Computed values

harmonic transition-state theory on optB88-vdW//rev-vdW-DF2 run on reaction Rh(acac)(cod)* → Rh(acac)* + cod* on Rh(111) precovered with 5.1 H per nm², 1.57 nm² cell, acac: acetylacetonate, cod: 1,5-cyclooctadiene (remark: the same calculation in rev-vdW-DF2 missed its lab check on clean surfaces' barriers; only an estimate, as no saddle converged; may be too fast, as any rise to the separated fragments isn't counted) finished: log10 of the forward rate constant in s⁻¹ (200 °C) = -3.1, log10 of the forward rate constant in s⁻¹ (300 °C) = 0.2, log10 of the forward rate constant in s⁻¹ (400 °C) = 2.5
harmonic transition-state theory on RPBE//rev-vdW-DF2 run on reaction Ru(CH2CHCHCH2)(PhEt)* → Ru(cyclo[C(CHCH3)CHCHCHCHCH])(CH2CHCHCH2)* + H* on Ru(10-11), PhEt: ethylbenzene (remark: an adsorbate's ring lies on the surface, and has nearly left its metal) finished: log10 of the forward rate constant in s⁻¹ (200 °C) = 4.8, log10 of the forward rate constant in s⁻¹ (300 °C) = 6.1, log10 of the forward rate constant in s⁻¹ (400 °C) = 7.1
harmonic transition-state theory on rev-vdW-DF2 run on dissociation CH₃CH(CH₃)OH* → CH₃CH(CH₂)OH* + H* on the Mo(110) surface precovered with 1.1 toluene molecules per nm², 1.75 nm² surface supercell (remark: this method missed its lab check on clean surfaces' barriers; may be too fast, as any rise to the separated fragments isn't counted) finished: log10 of the forward rate constant in s⁻¹ (200 °C) = 5.6, log10 of the forward rate constant in s⁻¹ (300 °C) = 6.7, log10 of the forward rate constant in s⁻¹ (400 °C) = 7.6
harmonic transition-state theory on r²SCAN+rVV10//rev-vdW-DF2 run on N₂H₄* dissociation to NH₂NH* + H* on Cl/Ir(111) with 7.8 Cl atoms/nm², 1.03 nm² surface supercell (remark: the same calculation in rev-vdW-DF2 missed its lab check on clean surfaces' barriers; the layer rearranges into a higher form than its reference, and a lower one may exist; the barrier may be too high, as the path starts above the reactants' lowest state; the search may have missed a lower arrangement of the layer) finished: log10 of the forward rate constant in s⁻¹ (200 °C) = -4.4, log10 of the forward rate constant in s⁻¹ (300 °C) = -1.3, log10 of the forward rate constant in s⁻¹ (400 °C) = 0.9